DFT results

When F on O's site next to Sc on Hf's site in HfO2 [Pca21] (charge -1, spin 1/2, on the O site with 3 Hf at a mean 2.10 Å, about C1 symmetry, nucleus: Hf with 6 O at 2.06 to 2.34 Å and 1 F at 2.32 Å, with the most spin) is calculated with PBEsol on HSE06 geometries (remark: hardly checked against measurements for such a metal; this charge is never the stable one; the electron may be partly the host's own; the orbital term is left out, and may be large; the isotropic part lacks core polarization), the ¹⁷⁷Hf isotropic hyperfine parameter a_iso is 12.4 MHz and the dipolar ¹⁷⁷Hf hyperfine coupling constant T (A∥ = a_iso + 2T) is 6.02 MHz.